Simulation summary

At the rev-vdW-DF2 level, β-ZrNCl shows a crystal density of 4.48 g/cm³ and an energy relative to competing phases of -178 meV/atom.
At the DFT (PBE) level, the Lu-Sc-Pt compound Lu3ScPt5 in P-62m, hexagonal shows a crystal density of 14.59 g/cm³, an energy relative to competing phases of 75 meV/atom, an atomization energy per atom of 6.07 eV atom⁻¹ and an electronic DOS g(E_F) of 0.51 per eV per atom.
At the r²SCANh level, β-tin Ge shows a theoretical band-gap energy of 0.0 eV.
According to DFT (r2SCAN), cobalt vanadium oxide (Co2VO5) in P-1, triclinic has a formation energy of -1.8 eV atom⁻¹.
According to the learned potential PET-MAD, at its own relaxed structure and not DFT's, AlSbTe3 in R3m, rhombohedral has a V_0 (MLIP-relaxed structure) of 34.22 Å3/atom, a MLFF-predicted E_form after MLFF relaxation of -0.311 eV atom⁻¹ and a formation energy with respect to competing phases, with relaxations and energies from the same ML interatomic potential of 54 meV/atom.
At the r²SCAN+rVV10 level, Na3LiBe4F12 in Ia-3 shows a net spin moment of 0.0 Bohr magnetons per atom.
At the r²SCAN+U level, scandium chromium fluoride (ScCrF5) in C2/c, monoclinic shows an average volume per atom of 15 Å3/atom.
According to r²SCAN+rVV10, Fe2O3(OH) in P-1, triclinic has a formation energy of -1.4 eV atom⁻¹.
According to DFT (r2SCAN), La2Ir2In in P4/mbm has an incompressibility of 88 GPa.
At the r²SCAN+U fit to orders, mean field level, cubic perovskite AgNiF3 (transition: Néel) shows a mean-field Néel temperature T_N from energy mapping of 303 K.
According to DFT (r2SCAN), Sr(NO2)2 in P1, triclinic has a net spin moment of 0.0 Bohr magnetons per atom.
According to a study of an altermagnet's splitting in HSE06 (with r²SCAN+U's k-mesh correction), lithium manganese chromium fluoride (LiMnCrF6) in P-421m, tetragonal (remark: from a coarse k-mesh) has a mean altermagnetic spin-splitting energy calculated with the HSE06 hybrid functional of 0.060 eV.